DFT results

1. Sc₄Rh₂PtGa in R3̄m, Zn(Ga) defect, 1 of 4 replaced: SG4 (remark: doubtful: it includes the strain energy of another functional's geometry) substitution energy 0.5 eV
2. RbLaS₂(112̄0) surface in R3̄m, 8.5 Å thin film: HSE06 VBM depth below vacuum 4.9 eV
3. PdAu₃(0001) surface in P6₃/mmc, 9.4 Å thin film: MS0 (remark: doubtful) density of states within about 0.2 eV of the Fermi energy 0.417 states/eV per atom
4. Pb₂CdS₃(100) surface in Imm2, 10.6 Å thin film: r2SCAN surface energy 0.5 J m⁻²
5. LaFe₂Si(112̄0) surface in R3m, 3.9 Å thin film: PET-OMat-S (machine-learned potential) surface energy 1.5 J m⁻²
6. In₂CuMnS₄ in I4̄2m, Tl(In) defect, 1 of 8 replaced: r2SCAN lattice constant a 5.787 Å, lattice parameter c 11.11 Å, ⟨d_NN⟩ (dopant site, 4-fold coordination) 2.914 Å, lattice volume change on a per-atom basis 1.276 %
7. Al2BPAs2 in P3m1: r2SCAN-L harmonic mean of the directional hole effective masses 0.271 m_0
8. LaYPt2 in Amm2: HSE06 density of states within about 0.4 eV of the Fermi energy 0.548 states/eV per atom
9. RbSb in P21/c, (010) surface, 7.2 Å film: r2SCAN surface energy 0.3 J m⁻²
10. InSe3 in P1, sheet, 2 layers: HISS (remark: doubtful) VBM depth below vacuum 5.8 eV
11. SrMgIn₃ in I4̄m2, Pb(In) defect (5-fold site), 1 of 15 replaced: HSE06 density of states within about 0.4 eV of the Fermi energy 0.251 states/eV per atom
12. Ca2CoPt3Si4 in P-4m2, neutral Si vacancy (site 1 of 3), 30-atom cell: r2SCAN+rVV10 density of states within about 0.4 eV of the Fermi energy 0.466 states/eV per atom, degree of spin polarisation around E_F 2.36 %, largest atomic spin magnetic moment 1.044 μB
13. SrPd₂Ga(101̄0) surface in P6₃/mmc, 7.5 Å thin film: HSE06 (remark: doubtful) density of states within about 0.2 eV of the Fermi energy 0.231 states/eV per atom
14. Ge₅Te₆ in C2/m: rVV10 density of states within about 0.4 eV of the Fermi energy 0.528 states/eV per atom
15. YbPd₂ in Fd3̄m: SCAN volume 18 Å3/atom
16. FeAlGe in P42/mmc: HSE06 bulk modulus K 159 GPa
17. ScHfPt₄Al₂ in P6̄m2, Ti(Hf) defect, 1 of 4 replaced: SOGGA substitution energy 0.8 eV
18. SrRhCoO₆ in P312, neutral Coᵢ defect, periodic cell with 27 atoms: HISS net μ_spin per cell 3 μB, largest atomic spin magnetic moment 0.487 μB
19. Ti₃Co₄Ni₂Al₃ in P4mm, neutral Ti(Ni) defect (13-fold site), periodic cell with 48 atoms: PBEsol density of states within about 0.4 eV of the Fermi energy 0.855 states/eV per atom, degree of spin polarisation around E_F 0.63 %
20. Zr₃NO in R3̄: HSE06 calculated E_g 0.0 eV
21. MgCd₅SeTe₅ in Pm, P(Se) defect, 1 of 4 replaced: PBEsol substitution energy 1.9 eV
22. Tl2Cu2ZrS4 in C2/m: PET-MAD-S 1.6 (machine-learned potential) (remark: without LO-TO splitting) maximum zone-center phonon frequency (no LO-TO splitting) 312 cm⁻¹
23. Bi₂CuO₄ in I4/mmm, Al(Cu) defect, 1 of 5 replaced: r2SCAN density of states within about 0.4 eV of the Fermi energy 0.089 states/eV per atom
24. Y₂Pd₅Si₂ in P4/mmm, neutral V(Y) defect (12-fold site), periodic cell with 36 atoms: r2SCAN mean outward relaxation of the nearest neighbours around the defect -0.051 Å, max. displacement of host atoms 0.056 Å